[DFT (r2SCAN)] Ti3W (P21/m): Drude plasma energy ħΩ_p = 3.90 eV, Fermi velocity vF (rms) = 2.61 ×10⁵ m/s, product of electrical resistivity ρ and carrier mean free path λ = 9.13 ×10⁻¹⁶ Ω m², minimum unscreened plasma frequency = 2.93 eV, ωp,max = 5.03 eV, ρλ product along the best axis = 5.50 ×10⁻¹⁶ Ω m²
[DFT (r2SCAN)] FePd6Al (Cmmm, orthorhombic): Drude plasma energy ħΩ_p = 4.28 eV, Fermi velocity vF (rms) = 4.78 ×10⁵ m/s, product of electrical resistivity ρ and carrier mean free path λ = 15.5 ×10⁻¹⁶ Ω m², minimum unscreened plasma frequency = 4.14 eV, ωp,max = 4.50 eV, ρλ product along the best axis = 13.6 ×10⁻¹⁶ Ω m²
[DFT (r2SCAN)] Y2NbC2 (C2/c, monoclinic): Drude plasma energy ħΩ_p = 2.33 eV, Fermi velocity vF (rms) = 2.96 ×10⁵ m/s, product of electrical resistivity ρ and carrier mean free path λ = 28.7 ×10⁻¹⁶ Ω m², minimum unscreened plasma frequency = 2.05 eV, ωp,max = 2.69 eV, ρλ product along the best axis = 21.9 ×10⁻¹⁶ Ω m²
[DFT (r2SCAN)] LaMg7Ag5 (Imm2, orthorhombic): Drude plasma energy ħΩ_p = 3.75 eV, Fermi velocity vF (rms) = 4.58 ×10⁵ m/s, product of electrical resistivity ρ and carrier mean free path λ = 17.6 ×10⁻¹⁶ Ω m², minimum unscreened plasma frequency = 3.59 eV, ωp,max = 4.02 eV, ρλ product along the best axis = 15.8 ×10⁻¹⁶ Ω m²
[DFT (r2SCAN)] Ti6WGa5 (C2/m, monoclinic): Drude plasma energy ħΩ_p = 2.50 eV, Fermi velocity vF (rms) = 2.24 ×10⁵ m/s, product of electrical resistivity ρ and carrier mean free path λ = 18.6 ×10⁻¹⁶ Ω m², minimum unscreened plasma frequency = 2.24 eV, ωp,max = 2.67 eV, ρλ product along the best axis = 16.5 ×10⁻¹⁶ Ω m²
[DFT (r2SCAN)] Ca2IrZnN (P4/mmm, tetragonal): Drude plasma energy ħΩ_p = 4.11 eV, Fermi velocity vF (rms) = 7.13 ×10⁵ m/s, product of electrical resistivity ρ and carrier mean free path λ = 21.3 ×10⁻¹⁶ Ω m², minimum unscreened plasma frequency = 4.00 eV, ωp,max = 4.17 eV, ρλ product along the best axis = 21.0 ×10⁻¹⁶ Ω m²
[DFT (r2SCAN)] LaMg4Pd (Pmma, orthorhombic): Drude plasma energy ħΩ_p = 3.26 eV, Fermi velocity vF (rms) = 3.63 ×10⁵ m/s, product of electrical resistivity ρ and carrier mean free path λ = 18.6 ×10⁻¹⁶ Ω m², minimum unscreened plasma frequency = 2.69 eV, ωp,max = 3.83 eV, ρλ product along the best axis = 14.5 ×10⁻¹⁶ Ω m²
[DFT (r2SCAN)] CaMnRhSi2 (I-4m2, tetragonal): Drude plasma energy ħΩ_p = 3.66 eV, Fermi velocity vF (rms) = 4.92 ×10⁵ m/s, product of electrical resistivity ρ and carrier mean free path λ = 18.9 ×10⁻¹⁶ Ω m², minimum unscreened plasma frequency = 3.60 eV, ωp,max = 3.69 eV, ρλ product along the best axis = 17.7 ×10⁻¹⁶ Ω m²
[DFT (r2SCAN)] SrPd12B6 (R-3m): Drude plasma energy ħΩ_p = 3.42 eV, Fermi velocity vF (rms) = 4.25 ×10⁵ m/s, product of electrical resistivity ρ and carrier mean free path λ = 18.4 ×10⁻¹⁶ Ω m², minimum unscreened plasma frequency = 3.41 eV, ωp,max = 3.43 eV, ρλ product along the best axis = 17.6 ×10⁻¹⁶ Ω m²
[DFT (r2SCAN)] Nb3Rh2In3 (P-62m, hexagonal): Drude plasma energy ħΩ_p = 3.11 eV, Fermi velocity vF (rms) = 4.08 ×10⁵ m/s, product of electrical resistivity ρ and carrier mean free path λ = 22.0 ×10⁻¹⁶ Ω m², minimum unscreened plasma frequency = 2.76 eV, ωp,max = 3.72 eV, ρλ product along the best axis = 14.5 ×10⁻¹⁶ Ω m²
[DFT (r2SCAN)] VNiB2 (Pnma, orthorhombic): Drude plasma energy ħΩ_p = 2.75 eV, Fermi velocity vF (rms) = 2.65 ×10⁵ m/s, product of electrical resistivity ρ and carrier mean free path λ = 18.5 ×10⁻¹⁶ Ω m², minimum unscreened plasma frequency = 1.74 eV, ωp,max = 3.53 eV, ρλ product along the best axis = 11.9 ×10⁻¹⁶ Ω m²
[DFT (r2SCAN)] La2PtZn3Al4 (P-4m2): Drude plasma energy ħΩ_p = 4.46 eV, Fermi velocity vF (rms) = 6.14 ×10⁵ m/s, product of electrical resistivity ρ and carrier mean free path λ = 16.3 ×10⁻¹⁶ Ω m², minimum unscreened plasma frequency = 4.04 eV, ωp,max = 4.65 eV, ρλ product along the best axis = 15.4 ×10⁻¹⁶ Ω m²
[DFT (r2SCAN)] Ru4AlSi3 (I4/mmm, tetragonal): Drude plasma energy ħΩ_p = 5.99 eV, Fermi velocity vF (rms) = 10.2 ×10⁵ m/s, product of electrical resistivity ρ and carrier mean free path λ = 14.4 ×10⁻¹⁶ Ω m², minimum unscreened plasma frequency = 5.85 eV, ωp,max = 6.06 eV, ρλ product along the best axis = 14.0 ×10⁻¹⁶ Ω m²
[DFT (r2SCAN)] MnRhPdGe (I-4m2, tetragonal): Drude plasma energy ħΩ_p = 3.74 eV, Fermi velocity vF (rms) = 4.53 ×10⁵ m/s, product of electrical resistivity ρ and carrier mean free path λ = 16.7 ×10⁻¹⁶ Ω m², minimum unscreened plasma frequency = 2.17 eV, ωp,max = 4.32 eV, ρλ product along the best axis = 12.7 ×10⁻¹⁶ Ω m²
[DFT (r2SCAN)] Y2Ni3PdGa4 (P-4m2, tetragonal): Drude plasma energy ħΩ_p = 4.31 eV, Fermi velocity vF (rms) = 4.65 ×10⁵ m/s, product of electrical resistivity ρ and carrier mean free path λ = 13.0 ×10⁻¹⁶ Ω m², minimum unscreened plasma frequency = 3.05 eV, ωp,max = 4.82 eV, ρλ product along the best axis = 10.5 ×10⁻¹⁶ Ω m²
[DFT (r2SCAN)] SrCa8Pd6 (R-3, rhombohedral): Drude plasma energy ħΩ_p = 2.89 eV, Fermi velocity vF (rms) = 4.54 ×10⁵ m/s, product of electrical resistivity ρ and carrier mean free path λ = 27.7 ×10⁻¹⁶ Ω m², minimum unscreened plasma frequency = 2.73 eV, ωp,max = 3.18 eV, ρλ product along the best axis = 23.4 ×10⁻¹⁶ Ω m²
[DFT (r2SCAN)] Hf6Pd7Al16 (Fm-3m, cubic): Drude plasma energy ħΩ_p = 2.84 eV, Fermi velocity vF (rms) = 4.85 ×10⁵ m/s, product of electrical resistivity ρ and carrier mean free path λ = 32.5 ×10⁻¹⁶ Ω m²
[r2SCAN+rVV10] Y4Se2S (R-3m, rhombohedral): Drude plasma energy ħΩ_p = 3.08 eV, Fermi velocity vF (rms) = 4.02 ×10⁵ m/s, product of electrical resistivity ρ and carrier mean free path λ = 22.5 ×10⁻¹⁶ Ω m², minimum unscreened plasma frequency = 2.68 eV, ωp,max = 3.25 eV, ρλ product along the best axis = 20.8 ×10⁻¹⁶ Ω m²
[DFT (r2SCAN)] La2Y3Ag3 (Immm): Drude plasma energy ħΩ_p = 3.27 eV, Fermi velocity vF (rms) = 3.07 ×10⁵ m/s, product of electrical resistivity ρ and carrier mean free path λ = 15.1 ×10⁻¹⁶ Ω m², minimum unscreened plasma frequency = 2.70 eV, ωp,max = 3.65 eV, ρλ product along the best axis = 13.0 ×10⁻¹⁶ Ω m²
[DFT (r2SCAN)] La2Mg6In3 (P-62m, hexagonal): Drude plasma energy ħΩ_p = 2.91 eV, Fermi velocity vF (rms) = 4.09 ×10⁵ m/s, product of electrical resistivity ρ and carrier mean free path λ = 25.1 ×10⁻¹⁶ Ω m², minimum unscreened plasma frequency = 2.75 eV, ωp,max = 3.22 eV, ρλ product along the best axis = 19.3 ×10⁻¹⁶ Ω m²
[DFT (r2SCAN)] Au4SnGe2 (C2/m, monoclinic): Drude plasma energy ħΩ_p = 4.62 eV, Fermi velocity vF (rms) = 7.04 ×10⁵ m/s, product of electrical resistivity ρ and carrier mean free path λ = 17.6 ×10⁻¹⁶ Ω m², minimum unscreened plasma frequency = 3.35 eV, ωp,max = 6.10 eV, ρλ product along the best axis = 11.0 ×10⁻¹⁶ Ω m²
[DFT (r2SCAN)] Pd2GaTe (P21/c, monoclinic): Drude plasma energy ħΩ_p = 3.46 eV, Fermi velocity vF (rms) = 5.22 ×10⁵ m/s, product of electrical resistivity ρ and carrier mean free path λ = 22.5 ×10⁻¹⁶ Ω m², minimum unscreened plasma frequency = 2.62 eV, ωp,max = 4.21 eV, ρλ product along the best axis = 15.3 ×10⁻¹⁶ Ω m²
[DFT (r2SCAN)] Na2PdPtIn4 (Amm2): Drude plasma energy ħΩ_p = 5.20 eV, Fermi velocity vF (rms) = 7.86 ×10⁵ m/s, product of electrical resistivity ρ and carrier mean free path λ = 15.2 ×10⁻¹⁶ Ω m², minimum unscreened plasma frequency = 3.80 eV, ωp,max = 6.04 eV, ρλ product along the best axis = 12.5 ×10⁻¹⁶ Ω m²
[DFT (r2SCAN)] Co2Pt7 (Fmmm, orthorhombic): Drude plasma energy ħΩ_p = 6.05 eV, Fermi velocity vF (rms) = 5.06 ×10⁵ m/s, product of electrical resistivity ρ and carrier mean free path λ = 7.89 ×10⁻¹⁶ Ω m², minimum unscreened plasma frequency = 5.09 eV, ωp,max = 6.67 eV, ρλ product along the best axis = 6.59 ×10⁻¹⁶ Ω m²